the Bethe-Salpeter equation for an X-ray absorption spectrum (on r2SCAN's bands) predicts that MgAl3(NO2)F12 [R-3m] has a cross-section at the first peak of the N K edge by the Bethe-Salpeter equation of 15.4 Mb.
the Bethe-Salpeter equation for an X-ray absorption spectrum (on r2SCAN's bands) gives hydronium nitrate ((H3O)NO3) [Pna21] a cross-section at the first peak of the N K edge by the Bethe-Salpeter equation of 7.32 Mb.
the Bethe-Salpeter equation for an X-ray absorption spectrum (on r2SCAN's bands) predicts that SiN2S3O14 [P321] has a cross-section at the first peak of the N K edge by the Bethe-Salpeter equation of 17.05 Mb.